Computed values

r2SCAN meta-GGA gives the (102) surface of chalcopyrite CdSnP2 (I-42d) a surface energy of 0.73 J/m2.